Compound  Symmetry  System  Method  Remark  Result
clean Si(111)-2x2, adatom model  -  neutral S atom on Si's site, 1.54 nm² cell  rev-vdW-DF2//r²SCAN+rVV10  r2SCAN+rVV10 missed its lab check; includes a rearrangement of the surface; the dopant has lost some of that site's bonds  segregation energy from the sixth atomic layer to an adatom site, negative if favourable -1.70 eV
clean InAs(110) surface  -  surface As atom (bonded to H and 3 In; 0.4 Å below the adsorbate-free surface's top heavy atom) beside the adsorbed product of the step H2S → SH* + H* (H2S dissociates at a bond to H), coverage 0.64 per nm²  PBEsol ΔSCF on r²SCAN+rVV10 geometries  its lab check passed, but had no case like this; the product may have lower forms  As 3d5/2 core-level shift with respect to the substrate line 0.53 eV
gas-phase dissociative electron attachment e⁻ + SbH(NEtMe)2 → Sb(NEtMe)2 + H⁻  -  -  PBE0-D3(BJ)//ωB97X-D3(BJ)  not checked against measurements  thermodynamic threshold energy at 0 K 2.01 eV
monoclinic ZrO2  P2_1/c  Ru incorporated on the Zr sublattice (RuZr), charge +1, spin 3/2, about C1 symmetry, nucleus: O with 1 Ru at 1.91 Å and 2 Zr at 2.26 to 2.27 Å, 1.91 Å from the atom with the most spin  DFT-HSE06  -  oxygen-17 hyperfine interaction tensor eigenvalue closest to zero -6.23 MHz; ¹⁷O HFC principal value Aii (second largest in magnitude) 8.17 MHz; ¹⁷O HFC principal value Aii (greatest in magnitude) -19.0 MHz; core-polarisation term of the isotropic ¹⁷O HFCC 9.54 MHz
the reaction Si2H6* → 2 SiH3* on Ru(0001) precovered with 5.9 Cl per nm²  -  1.02 nm² cell  harmonic transition-state theory on RPBE//rev-vdW-DF2  the barrier may be too low, as DFT didn't follow the whole path  log10 of the backward rate constant in site⁻¹ s⁻¹ at 300 °C and unit coverages -0.6; log10 of the unblocked reaction probability per gas-surface encounter at 300 °C (no blocking by the layer) -0.1
4H-SiC  P6_3mc  complex of Cl incorporated on the C sublattice and N incorporated on the C sublattice (ClC–NC), 4H polytype, charge -1, spin 1/2, on the hexagonal site of C and the hexagonal site of C, about C1 symmetry, nucleus: Si with 4 C at 1.88 to 1.89 Å, 2.68 Å from the atom with the most spin  DFT-HSE06  -  site spin magnetisation (Voronoi-cell integration) 0.061 electrons; local s-channel spin population (PAW-sphere projection) 0.003 electrons; site-projected net spin of p character (PAW sphere) 0.003 electrons; d-projected spin magnetization within the atom's PAW sphere 0.014 electrons
amorphous In-Ga-Zn oxide (In:Ga:Zn = 2:3:1)  -  O atom (of a hydroxyl; neighbours Ga at 2.03 Å (which has 6 O), Zn at 2.12 Å (5 O), In at 2.20 Å (6 O); H at 1.008 Å; 1.01 Å from the defect) at interstitial H (charge -1; as a hydroxyl; nearest metals Zn at 2.3 Å, Zn at 2.4 Å, In at 2.6 Å, Ga at 2.6 Å and Ga at 2.7 Å)  LAK on r²SCAN geometries  such values missed their lab check; a learned potential made the glass; metals trap two of the electrons, and in HSE06 such forms are almost never as stable as charge +1; includes a lasting rearrangement of the glass  nuclear quadrupole coupling constant C_Q of ¹⁷O -3.87 MHz; EFG asymmetry parameter η 0.48
β-Si3N4  P63/m  B on Si's site next to Mg on Si's site, charge 0, spin 1/2, about C1 symmetry  DFT-HSE06  -  combined contribution of all boron atoms to the net spin magnetisation 0.00 electrons; combined contribution of all magnesium atoms to the net spin magnetisation 0.00 electrons; combined contribution of all nitrogen atoms to the net spin magnetisation 0.95 electrons; combined contribution of all silicon atoms to the net spin magnetisation 0.05 electrons
bare TiN(100)  -  surface Ti atom (bonded to H and 5 N; 0.1 Å below the adsorbate-free surface's top heavy atom; one of 3 alike) beside the adsorbed product of the step SiH3* → SiH2* + H* (earlier: SiH3(NiPr2) dissociates at its bond to NiPr2), coverage 0.86 per nm²  r²SCAN on r²SCAN+rVV10 geometries  the product may have lower forms  Bader atomic charge q(Ti) in the electronic ground state 1.82 e; Bader charge of Ti with the core hole (hole charge included) 1.44 e
Ca adatom on a free-standing 1T-SnS2 monolayer containing a single top-layer S vacancy  -  where it lands from above, in a periodic sheet of 47 atoms  HSE06+rVV10 on r²SCAN+rVV10 geometries  -  HOMO energy relative to the vacuum level on the atom's side -5.57 eV; LUMO energy relative to the vacuum level on the atom's side -4.20 eV
an O vacancy near the interface of Al2O3 on Ga-terminated GaAs(001)  -  0.1 Å into the amorphous Al2O3 from interface 2, the lower cation-terminated (001) face of GaAs against Al2O3, at a site bonded to 1 Al + 2 Ga  DFT-HSE06  one site in one model; shallow levels aren't counted; a lower structure may be missing  most stable defect charge state with the Fermi energy at the valence-band maximum of GaAs 2 e; q(EF = E_CBM), GaAs 0.00 e
MgZnO2:Ge (space group Pmc2₁) with Ge substituting 6.25% of Zn, [Ge_Zn] = 1.3×10²¹ cm⁻³  -  ordered alloy, periodic array of neutral dopants, at the undoped r2SCAN lattice, site symmetry m, no spin-orbit coupling  HSE06 on r²SCAN geometries  not checked against measurements; another form is close in energy, and other methods may prefer it  valence-band shift ΔEv relative to the undoped crystal, aligned at the host cores -0.005 eV; retained spectral weight at the valence band maximum (VBM) 82 %; projection of the VBM state onto Ge 0.0 %
diffusion of the pair of substitutional As and a vacancy on Si sites along the (011) twin boundary in C54 TiSi2  -  with a the shortest axis and c the longest  RPBE  not checked against measurements  defect formation energy at the boundary minus that of the same defect in bulk TiSi2 -0.57 eV
formation of cyclo[CCHCHCHCH]* and CO* from cyclo[C(CO)CHCHCHCH]* on the Ir(100) facet  -  -  harmonic transition-state theory on RPBE//rev-vdW-DF2  -  base-10 logarithm of the forward reaction rate constant in s⁻¹ at 200 °C 6.9; base-10 logarithm of the forward reaction rate constant in s⁻¹ at 300 °C 8.1; base-10 logarithm of the forward reaction rate constant in s⁻¹ at 400 °C 8.9; log10 of the backward rate constant in site⁻¹ s⁻¹ at 300 °C and unit coverages 1.6; reactive sticking coefficient at 300 °C (log10) 0.0
Si-I  -  complex of Ge on a lattice site and N on a lattice site (GeSi–NSi), net spin 1 μB at charge 0 and 0 μB at charge -1  r²SCAN + one-dimensional multiphonon theory with HSE06 coupling  from an extrapolated curve; other routes probably dominate; such values missed their lab check badly, and real capture can be far faster  direct non-radiative multiphonon capture cross-section for holes at 300 K, defect initially in charge state -1 1.5e-15 cm²
Ni interstitial in a-Hf2Si2O5N2  -  charge -1, Fermi level at mid-gap, mean over cells' lowest sites  PBEsol on r²SCAN geometries  not checked against measurements; a learned potential made the glass  solution energy relative to bulk Ni 2.33 eV; solution energy referenced to the isolated Ni atom -3.12 eV
gaseous Pt(CO)3(SMe2)  -  name: tricarbonyl(dimethyl sulfide)platinum  PBE0-D3(BJ)//ωB97X-D3(BJ)  not checked against measurements  vertical ionization potential 7.94 eV; adiabatic ionization energy 7.36 eV; adiabatic EA with the anion optimized to a complex of weakly interacting fragments 1.18 eV; VDE of the anionic complex of weakly interacting fragments 1.70 eV
amorphous In2O3  -  O atom (neighbours In at 2.21 Å (which has 6 O), In at 2.28 Å (6 O), In at 2.30 Å (5 O), In at 2.32 Å (4 O); 2.46 Å from the defect) at an O vacancy with one H 3.3 Å away (charge 0; as H on metal; the missing O was bonded to 3 In; the metals nearest to the vacant site are In at 1.6 Å, In at 2.1 Å, In at 2.4 Å, In at 3.1 Å and In at 3.8 Å)  DFT-r2SCAN  not checked against measurements; a learned potential made the glass; this form is never the stable one in HSE06  one-third of the trace of the ¹⁷O hyperfine tensor -41.6 MHz; ¹⁷O HFC tensor principal value of least magnitude -31.1 MHz; principal ¹⁷O HFCC (middle in magnitude) -31.2 MHz; largest-magnitude principal component of the oxygen-17 hyperfine interaction -62.6 MHz
am-Ga2O3  -  Ga atom (bonded to 4 O; 3.50 Å from the defect) at interstitial H (charge -1; as H on metal; nearest metals Ga at 1.5 Å, Ga at 2.5 Å, Ga at 2.8 Å, Ga at 3.2 Å and Ga at 3.4 Å)  DFT-r2SCAN  not checked against measurements; a learned potential made the glass; usually not the lowest form at this charge; without the cell's charged background, about 0.2 eV higher per unit of positive charge; with the core hole its sign may differ  Ga 1s BE shift (initial state only) vs. mean Ga BE of the defect-free film -0.23 eV; initial-state Ga 1s core-level binding energy shift relative to the same atom in the defect-free structure -0.22 eV
amorphous In-Zn-O with In:Zn = 1:2  -  O atom (of those within 4 Å) whose 1s level changes most at an O vacancy (charge +2)  r²SCAN with half a core hole  such values missed their lab check; a learned potential made the glass; some sites aren't minima in HSE06; some sites include a lasting rearrangement of the glass  ⟨ΔE_centroid⟩ (O K-edge XAS, same atom with defect minus without, mean over the 10 sites bonded to 1 In and 3 Zn) -0.24 eV; shift of the O K-edge absorption centroid relative to the same atom without the defect, mean over the 5 sites bonded to 4 Zn -0.19 eV
reactant complex of the gas-phase ligand exchange Pt(CH3)2(cod) + AlH(CH3)2 → PtH(CH3)(cod) + Al(CH3)3  -  singlet; cod: 1,5-cyclooctadiene  ωB97X-D3(BJ)  -  r_Al–C (bond formed during the reaction) 3.02 Å; Al–C Mayer BO (bond made in the reaction) 0.07
V_Si near the SiO2/Si0.5Ge0.5(001) interface (Si0.5Ge0.5 pseudomorphic to Si)  -  0.9 Å into the Si0.5Ge0.5 from interface 1, at a site bonded to 1 Ge + 2 O + 1 Si, Fermi level at the VBM of Si0.5Ge0.5, against Si  DFT-r2SCAN  one site in one model; the defect moves or rebonds away from this site; not converged with the cell's size; not checked against measurements  defect formation energy in charge state 0 0.68 eV
clean Si0.5Ge0.5(100) p(2x2) slab with tilted dimers  -  recoil ejection of Ge from the surface, kick along the outward normal to the Ge atom, which has 3 Ge-Si bonds to the surface and lies 0.05 Å below the highest atom, 1.22 nm² cell at 0 K  r²SCAN molecular dynamics  not checked against measurements; a weaker kick sends it skimming sideways, and might free it in the end; from the kinematics of one elastic head-on hit from behind, so not a sputtering threshold  minimum incident He ion energy to reach the recoil threshold 40.5 eV; minimum incident Ne ion energy to reach the recoil threshold 11.8 eV; minimum incident Ar ion energy to reach the recoil threshold 8.76 eV; minimum incident Kr ion energy to reach the recoil threshold 8.06 eV; minimum incident Xe ion energy to reach the recoil threshold 8.75 eV; threshold incident electron energy Eth for knock-on ejection 219 keV
ferroelectric SrBi2Ta2O9  -  Ba incorporated on the Sr sublattice (BaSr)  DFT-HSE06  -  shortest Ba–O bond length, q = 0 2.61 Å; off-center displacement of Ba (charge state 0) 0.03 Å
O vacancy near the amorphous Al2O3/β-Ga2O3(-201) interface  -  3.4 Å into the amorphous Al2O3 from interface 1, at a site bonded to 3 Al  DFT-HSE06  one site in one model; a metastable level; this method missed its lab check  charge transition level (CTL) +1/0 with the β-Ga2O3 VBM set to zero 3.63 eV; transition level below conduction band of β-Ga2O3 (+1/0) 0.57 eV; (+1/0) charge transition level above the a-Al2O3 VBM 2.95 eV; depth of the (+1/0) defect level below the conduction band edge of amorphous Al2O3 2.49 eV
NiCl2* + Si* → NiCl* + SiCl* on Ni(111)  -  -  r²SCAN+rVV10//rev-vdW-DF2  the same calculation in rev-vdW-DF2 missed its lab check; the saddle is only one stage's, and another may be higher; a lower minimum lies just before the saddle; DFT didn't follow the whole path  transition-state energy relative to the separately adsorbed reactants 0.22 eV
shorted capacitor of wurtzite Al0.67Sc0.33N (0001) on W(110) and under Al(111)  -  8 cation planes thick, ordered alloy with zigzag chains of the rarer cation, bcc W and fcc Al strained to fit the film, abrupt single-domain model, polarized toward the top interface  r²SCAN+rVV10  not checked against measurements  Pz(film center)/Pz(bulk) 101 %
Fe (isolated adatom) on HfO2 (monoclinic, bare (-111) face)  -  -  HSE06//r²SCAN+rVV10  the same calculation in r2SCAN+rVV10 missed its lab check on barriers; the adatom is metastable, as it's lower once it enters or rearranges the surface; it may sink or react before it hops; functionals disagree on its spin  lowest hopping diffusion barrier 0.989 eV; activation energy for adatom hopping in the second easiest direction 1.018 eV
MgAl2O4 in non-crystalline form  -  one H2O molecule, at one cell's lowest site, centred 1.85 Å from the nearest atom of the undisturbed glass, closest contact H to O 1.48 Å, at rest  r²SCAN+rVV10  a learned potential made the glass; bonds of the glass change; for the intact gas, which may also react with the glass  7th highest guest harmonic frequency in the frozen-host approximation 470 cm^-1; 8th highest guest harmonic frequency in the frozen-host approximation 350 cm^-1; 9th highest guest harmonic frequency in the frozen-host approximation 280 cm^-1
bond-breaking step MoO2Br2* → MoOBr2* + oxygen adatom on molybdenum (321) with a preadsorbed NH density of 12.6 nm⁻²  -  1.11 nm² cell  optB88-vdW//rev-vdW-DF2  the same calculation in rev-vdW-DF2 missed its lab check on clean surfaces' barriers; it may split as it lands; a ligand has nearly left the adsorbed molecule; the barrier may be far too high, as the top wasn't joined to the reactant; no saddle, as the path falls straight to the products  activation energy along the proposed path, from the adsorbed reactant 0.60 eV
amorphous Ga-Zn-O with Ga:Zn = 1:5  -  O atom (neighbours Zn at 1.93 Å (which has 3 O), Zn at 1.97 Å (4 O), Zn at 2.01 Å (4 O), Zn at 2.02 Å (4 O); 2.79 Å from the defect) at an O vacancy (charge 0; the missing O was bonded to 5 Zn; nearest metals Zn at 1.9 Å, Zn at 2.0 Å, Zn at 2.1 Å, Zn at 2.4 Å and Zn at 2.6 Å)  HSE06 ΔSCF on r²SCAN geometries  not checked against measurements; a learned potential made the glass  core-electron binding energy shift ΔCEBE of O 1s from the O mean in the defect-free film -0.04 eV
hydroxylated α-cristobalite SiO2(101) (single silanols, 4.9 OH/nm²)  -  band of the Si-O stretch of OH bonded to Si (mixed with the motion of the slab's own bonds; the lower in wavenumber of 2 such; one mode per cell) at the reacting site after the step O-H* + SiH3(NiPr2) → O-SiH3* + HNiPr2, 1.6 nm² cell  DFT-PBEsol  not checked against measurements; another conformer than in r2SCAN+rVV10; the product may have lower forms; rough, from few k-points  per-cell infrared absorption intensity summed over x and y in the surface plane 59 km/mol